Computed values

According to r²SCAN-D4/SMD//B3LYP-D4 with no outer waters, the aqueous conversion of [Fe(C2O4)(OH)(H2O)3]⁻ (octahedral, quintet, ligand bound by 2 carboxyl O) to [Fe(C2O4)(OH)(H2O)]⁻ (tetrahedral, quintet, ligand bound by 2 carboxyl O) (balanced by liquid water; ligand, in any protonation state: oxalate) (remark: not checked against measurements) has a standard Gibbs energy change at 25 °C of 9.2 kJ/mol.
At the r²SCAN on r²SCAN+rVV10 geometries level, a surface C atom (bonded to 3 C, and to Zn of the adsorbate; level with the adsorbate-free surface's top heavy atom) beside the adsorbed product of the step C-H* + ZnEt2 → C-ZnEt* + C2H6 on diamond(111), with one H on each top C atom (coverage = 1.14/nm2) (remark: the product may have lower forms) shows a Bader charge of C (ground state) of -0.27 e and a Bader charge of C (with the core hole, counting its charge) of -1.08 e.
At the collision theory for hard spheres 5 Å across level, the gas-phase abstraction pathway from ReCl$_{5}$ + SiCl$_{3}$ to ReCl$_{4}$ + SiCl$_{4}$ (remark: not checked against measurements; no saddle was found, and the real rate may be far lower; one step's saddle wasn't found in DFT) shows a log10 of an upper bound on the rate constant in cm³ molecule⁻¹ s⁻¹ (100 °C, high-pressure limit) of -9.7, a log10 of an upper bound on the rate constant in cm³ molecule⁻¹ s⁻¹ (200 °C, high-pressure limit) of -9.6, a log10 of an upper bound on the rate constant in cm³ molecule⁻¹ s⁻¹ (300 °C, high-pressure limit) of -9.6 and a log10 of an upper bound on the rate constant in cm³ molecule⁻¹ s⁻¹ (400 °C, high-pressure limit) of -9.5.
At the r²SCAN-D4/SMD//B3LYP-D4 level, the aqueous cleavage of the Si-O bond of Si(OH)2-O in the ring Si(OH)2O(Si(OH)2O)3 (a cluster model of SiO2) by water (helped by H3PO4) (with 3 extra explicit water molecules and 1 M etchant, via an associative route) (remark: this method missed its lab check) shows a Gibbs energy of the product complex relative to the separated reactants (25 °C) of 2.1 kJ/mol.
According to G0W0@ωB97X-D3(BJ)//ωB97X-D3(BJ), gaseous Te(tBu) (name: (tert-butyl)tellurium) (remark: not checked against measurements) has a binding energy of occupied level 1 (counted from the highest, with levels of like energy grouped) of 7.7 eV, a binding energy of occupied level 2 (counted from the highest, with levels of like energy grouped) of 8.1 eV, a binding energy of occupied level 3 (counted from the highest, with levels of like energy grouped) of 9.1 eV, a binding energy of occupied level 4 (counted from the highest, with levels of like energy grouped) of 9.9 eV, a binding energy of occupied level 5 (counted from the highest, with levels of like energy grouped) of 10.1 eV and a binding energy of occupied level 6 (counted from the highest, with levels of like energy grouped) of 12.2 eV.
According to r²SCAN+rVV10 on r²SCAN geometries, interstitial Sn in amorphous SiOCN containing 11% H (ground-state site in each structural model, averaged over models) (remark: not checked against measurements; the glass is a bond-switching model) has a transition level above valence band (+2/+1) of 1.34 eV and a transition level above valence band (+1/0) of 1.35 eV.
At the r²SCAN+rVV10 on r²SCAN geometries level, an additional cobalt atom in an amorphous Si-rich SiN:H matrix with 13 atomic percent hydrogen (net charge +2, Fermi energy at midgap, cell average over ground-state sites) (remark: not checked against measurements; the glass is a bond-switching model; charge or spin leaves the guest in some cells; the glass settled further in some cells) shows a solution energy (against bulk Co) of 3.10 eV and a solution energy (against a free Co atom) of -1.79 eV.
At the r²SCAN-D4/SMD//B3LYP-D4 level, the aqueous cleavage of the Sn-O bond of Sn(OH)3-OSn(OH)2CH3 (a cluster model of a tin-oxo resist) by acid hydrolysis with H3O⁺ (hydrolysis reaction, 3 additional explicit waters, etchant concentration 1 mol/L) (remark: this method missed its lab check; includes the metal's uptake of water; the metal may hold too few waters; forms with a further bridge, which can be much lower, were left out) shows a Gibbs energy of the reactant complex relative to the separated reactants (25 °C) of -70.6 kJ/mol, a Gibbs energy of the transition state relative to the separated reactants (Sn-O breaks, 25 °C) of -39.0 kJ/mol and a Gibbs energy of the product complex relative to the separated reactants (25 °C) of -59.3 kJ/mol.
At the r2SCAN meta-GGA level, an O atom (bonded to 1 Ga and 3 Zn; 2.51 Å from the defect) at interstitial H (charge -1; as H on metal; nearest metals Ga at 1.6 Å, In at 2.2 Å, Zn at 2.6 Å, Zn at 2.7 Å and Ga at 3.6 Å) in In-Ga-Zn oxide (amorphous, 1:1:2 metal atomic ratio) (remark: such values missed their lab check; a learned potential made the glass; usually not the lowest form at this charge; includes a lasting rearrangement of the glass) shows a quadrupole coupling C_Q of ¹⁷O of -1.79 MHz and a field-gradient asymmetry η of 0.46.
According to rev-vdW-DF2 on r²SCAN+rVV10 geometries, the reaction Si-Si + CH3OH → Si-OCH3 + H-Si of one molecule with one Si-Si bond in hydrogenated amorphous silicon carbide (a-SiC:H, 42 at.% H, Si$_{40}$C$_{44}$H$_{60}$ cell) (cleaving one typical 2.47 Å bond, attacked Si center with 3 C and 1 Si ligands, leaving Si with 3 C and 1 Si, angles to the bond at the leaving atom 101°, 110° and 119°) (remark: barely checked against measurements; the glass is a bond-switching model; probably about 0.2 eV too low, to judge by coupled cluster on molecules) has a transition-state energy (relative to the free gas and the empty glass) of 2.77 eV and an activation barrier (from the molecule's lowest state beside the bond) of 0.72 eV.
At the r2SCAN meta-GGA level, a Ga atom (neighbours O at 1.85, 1.88, 1.89 and 1.91 Å; nearest metal Zn at 2.93 Å; 2.15 Å from the defect) at an O vacancy (charge +2; the missing O was bonded to 1 In and 2 Ga; nearest metals Ga at 1.9 Å, In at 2.0 Å, Ga at 2.2 Å, In at 2.9 Å and Ga at 3.6 Å) in In-Ga-Zn oxide (amorphous, 2:3:1 metal atomic ratio) (remark: such values missed their lab check; a learned potential made the glass; includes a lasting rearrangement of the glass) shows a quadrupole coupling C_Q of ⁷¹Ga of 29.6 MHz and a field-gradient asymmetry η of 0.38.
According to r²SCAN+rVV10, magnesium- and tungsten-codoped wurtzite GaN, with 12.5% and 4.17% of cation sites occupied, respectively (cell and ions relaxed to zero stress, single Ga$_{40}$Mg$_{6}$W$_{2}$N$_{48}$ SQS cell) has a volume per cation site of 23.23 Å³, a c/a ratio of 1.615 and a mean internal parameter u of 0.3790.
At the HSE06 hybrid DFT level, O_i near the a-HfO$_{2}$/a-InGaZn$_{4}$O$_{7}$ interface (on the a-HfO$_{2}$ side, 0.1 Å from interface 2, bonds: 1 O at charge +2, 2 Hf and 1 In at charge -2) (remark: one site in one model; the defect moves or rebonds away from this site; not converged with the cell's size; this method missed its lab check) shows a transition level above valence band of amorphous InGaZn4O7 (0/-2) of 1.74 eV, a transition level below conduction band of amorphous InGaZn4O7 (0/-2) of 0.73 eV, a transition level above valence band of amorphous HfO2 (0/-2) of 1.76 eV and a transition level below conduction band of amorphous HfO2 (0/-2) of 3.80 eV.
According to r²SCAN+rVV10//rev-vdW-DF2, the reaction Rh(hfac)(CO)2(g) + 1/4 CH3OH(g) → Rh(s) + Hhfac(g) + 9/4 CO(g) (Hhfac: hexafluoroacetylacetone (enol), hfac: hexafluoroacetylacetonate) (remark: this method missed its lab check, putting depositions too far uphill) has an electronic reaction energy of 1.74 eV, a reaction free energy with each gas at 1 bar (200 °C) of 0.16 eV, a reaction free energy with each gas at 1 bar (300 °C) of -0.13 eV and a reaction free energy with each gas at 1 bar (400 °C) of -0.43 eV.
At the harmonic transition-state theory on optB88-vdW//rev-vdW-DF2 level, the reaction Hf(N(CH3)2)Cp(NH)* → Hf(N(CH3)2)CpN* + H* on Hf/N-terminated HfN(100) (remark: the same calculation in rev-vdW-DF2 missed its lab check on barriers; the barrier may be too low, as DFT didn't follow the whole path) shows a log10 of the forward rate constant in s⁻¹ (200 °C) of -2.7, a log10 of the forward rate constant in s⁻¹ (300 °C) of 0.1, a log10 of the forward rate constant in s⁻¹ (400 °C) of 2.0 and a log10 of the backward rate constant in s⁻¹ (300 °C, per site at unit coverages) of 1.2.
At the LAK on r²SCAN geometries level, an O atom (bonded to 1 In, 1 Ga and 1 Zn; 3.84 Å from the defect) at an O vacancy holding one H (charge -1; as H on metal; the missing O was bonded to 2 In, 1 Ga and 1 Zn; nearest metals In at 1.7 Å, Ga at 2.0 Å, In at 2.4 Å, Zn at 2.7 Å and Zn at 3.4 Å) in low-density amorphous InGaZnO$_{4}$ (4.75 g/cm³) (remark: such values missed their lab check; a learned potential made the glass; it may ionize in a larger cell; metals trap two of the electrons, and in HSE06 such forms are almost never as stable as charge +1) shows a quadrupole coupling C_Q of ¹⁷O of 4.42 MHz.
According to DD-r²SCAN + one-dimensional multiphonon theory with HSE06 coupling, Cd on Zr's site in monoclinic ZrO2 in P21/c (net spin 1 μB at charge -1 and 0 μB at charge -2) (remark: one charge is never the lowest (negative U); the carrier changes its orbital on the way; the host also self-traps holes; from an extrapolated curve; near or past the s-wave limit, so it only shows fast capture; such values missed their lab check badly, and real capture can be far faster) has a direct multiphonon capture cross-section at 300 K (hole capture at charge -2) of 4.6e-14 cm².
According to ωB97M-V//r²SCAN+rVV10, the reaction Zr(C2H5)3* + F* + C2H6(g) → Zr(C2H5)4* + HF(g) at a top Zr atom (originally bonded to 6 F; already out on the surface, 6.4 Å from its lattice site) on fluorinated monoclinic ZrO$_{2}$($\bar{1}$11) surface at a F coverage of 18.0 nm⁻² (reconstructed surface, 1.33 nm² cell) (remark: not checked against measurements; includes a rearrangement of the surface; the surface has many rebuilt forms, and lower ones may exist; the surface is metastable, as it has a lower form) has a reaction energy of the ligand's uptake of 3.20 eV.
At the optB88-vdW on rev-vdW-DF2 geometries level, an ordered monolayer of the carboxylic acid C13H26O2 (R-COOH → RCOO* + H*, R = dodecyl, H* on a surface anion) on bare tetragonal SrTiO3(001), TiO2-ended (remark: this kind of calculation missed its lab check) shows a packing density with the lowest energy per molecule (out of 3.3 and 4.95) of 3.30 molecules/nm².
According to RPBE//r²SCAN+rVV10, the reaction 1/2 H2(g) → H(surface) on 4H-SiC(11$\bar{2}$0) with 11.2 H per nm² adsorbed onto the initially bare surface (surface unit cell of 1.07 nm²) (remark: r2SCAN+rVV10 missed its lab check on metals) has a mean reaction energy (from zero up to this coverage) of -1.10 eV and a mean reaction energy (from 7.5 per nm² up to this coverage) of -1.11 eV.
According to r2SCAN meta-GGA, the F$_{\mathrm{i}}$ defect in tantalum nitride (Ta$_{4}$N$_{3}$) in I4/mmm, No. 139 (another low-energy configuration, substitutional F on the N sublattice with the ejected N left off-lattice, F with 5 Ta and 4 N neighbors and 0.66 Å from the closest N site of the perfect crystal) (remark: not checked against measurements) has a relative energy (above r2SCAN's most stable site, which has F next to 5 Ta and 3 N; without zero-point energy) of 0.05 eV.
At the PBEsol on r²SCAN geometries level, Hf dissolved in titanium silicide (Ti$_{5}$Si$_{3}$) in P6$_{3}$/mcm, No. 193 (rich limits from the elemental reference phases or the onset of spontaneous vacancy formation, neglecting secondary compound phases) (remark: the same calculation in r2SCAN missed its lab check; this route is in doubt) shows an equilibrium activation energy of diffusion by Ti vacancies, from its most stable site (Ti-rich) of 5.87 eV and an equilibrium activation energy of diffusion by Ti vacancies, from its most stable site (Si-rich) of 4.53 eV.
According to rev-vdW-DF2, CH$_{3}$C(CH$_{2}$)N* → CH$_{3}$C(CH)N* + H* on the Ni/Si-terminated NiSi(010) surface (lattice parameters b < a < c) (remark: this method missed its lab check) has an activation barrier from the adsorbed reactant of 1.15 eV.
At the r2SCAN meta-GGA level, an ordered alloy with Sn on 1 of 8 Ge sites in Ge in Fd-3m (neutral Ge7Sn cell of symmetry P-43m, in shear on (111) along [11-2], other stresses relaxed) shows a strain energy (at 21% shear strain) of 103.5 meV/atom, a strain energy (at 24.5% shear strain) of 132.0 meV/atom, a strain energy (at 28% shear strain) of 160.6 meV/atom, a strain energy (at 31.5% shear strain) of 189.3 meV/atom and a strain energy (at 35% shear strain) of 217.8 meV/atom.
At the harmonic transition-state theory on RPBE//rev-vdW-DF2 level, the reaction Ir(C2H4)2(acac)* → Ir(C2H4)(acac)* + C2H4* on Ir(111) precovered with 5.0 C2H5 per nm² (1.61 nm² cell, acac: acetylacetonate) (remark: any barrier to entering the layer is left out; DFT didn't follow the whole path; may be too fast, as any rise to the separated fragments isn't counted) shows a log10 of the reaction probability per collision from the gas (300 °C, if the layer doesn't block it) of -41.8.
According to r²SCAN+rVV10, the band of the N-N stretch of NH2 bonded to N (one mode per cell) at the reacting site after the step O-MoCl4* + N2H4 → O-MoCl3(NHNH2)* + HCl (earlier: MoCl5 binds at O-H and loses Cl as HCl) on α-cristobalite SiO2(101) with 4.9 single silanols per nm² (1.6 nm² cell) (remark: the product may have lower forms) has a mean length of the stretching bonds of 1.332 Å and a Cartesian force constant between the bond's two atoms (along the bond) of 35.1 eV/Å².
According to HSE06 hybrid DFT, the Bi$_{\mathrm{Ga}}$ defect in gallium arsenide (GaAs) (net spin moment: 1 μB for charge +1, 0 μB for charge 0) (remark: such energies were too low in their lab check) has a vertical emission energy if radiative (electron capture at charge +1) of 0.47 eV, a vertical photoionization energy (electron release from charge 0) of 0.68 eV, a vertical emission energy if radiative (hole capture at charge 0) of 0.67 eV and a vertical photoionization energy (hole release from charge +1) of 0.88 eV.
According to HSE06-D3(BJ)//r²SCAN+rVV10, the reaction NH2* + MeOH → OMe* + NH3 (surface group's replacement) on amorphous Si2N2O with 1.7 NH2, 3.4 OH and 3.4 NH per nm² (1.18 nm² cell) (remark: not checked against measurements; its edge-sharing tetrahedra may be unusually reactive; one patch of a glass that a learned potential made) has a transition-state energy (relative to the separated reactants) of 0.43 eV and a reverse barrier (from an intermediate) of 1.26 eV.
At the DFT (PBEsol) level, Sc diffusion along the coincidence interface of Rh(111) with Ti-terminated TiN(111) (matched at 16:13 surface cells, rotated by 13.9°, TiN strained by -0.4% and -0.4%) (remark: the same calculation in r2SCAN missed its lab check; an idealized interface; metastable, as the host can rebuild around the defect) shows an activation energy including any defect formation (along [-101]) of 3.45 eV, an activation energy including any defect formation (along [1-21]) of 3.45 eV, an activation energy in the easiest direction minus the bulk's of -0.40 eV and an activation energy in the easiest direction minus the bulk's, plus the segregation energy of -0.46 eV.
At the PBEsol on HSE06 geometries level, the Sr$_{\mathrm{Hf}}$ defect in monoclinic HfO$_{2}$ in P2$_{1}$/c, No. 14 (charge -1, spin 1/2, about C1 symmetry, nucleus: Sr with 7 O at 2.28 to 2.48 Å, part of the defect, 2.38 Å from the atom with the most spin) (remark: this charge is never the stable one; the isotropic part lacks core polarization) shows an isotropic ⁸⁷Sr hyperfine coupling a of -13.0 MHz and an axial ⁸⁷Sr hyperfine coupling b (A∥ = a + 2b) of -5.94 MHz.
At the r2SCAN meta-GGA level, a Ga atom (bonded to 6 O; 2.79 Å from the defect) at interstitial H (charge +1; as a hydroxyl; nearest metals In at 2.5 Å, In at 2.6 Å, In at 2.8 Å, Ga at 2.8 Å and In at 3.1 Å) in amorphous In-Ga oxide (In:Ga = 2:1) (remark: not checked against measurements; a learned potential made the glass; without the cell's charged background, about 0.2 eV higher per unit of positive charge; with the core hole its sign may differ) shows an initial-state Ga 1s binding-energy shift (relative to its element's mean in the defect-free film) of -0.55 eV and an initial-state Ga 1s binding-energy shift (relative to the same atom without the defect) of 0.15 eV.
At the r2SCAN meta-GGA level, an α-In2Se3-type monolayer of Al2S2Se (S-Al-S-Al-Se from the bottom) (the polar form is the one with its fourfold metal below, in a form with sixfold metals and the middle anion centred (AbCaB), on its own relaxed lattice) (remark: not checked against measurements) shows an energy relative to the polar form of 345.15 meV per 5-atom cell.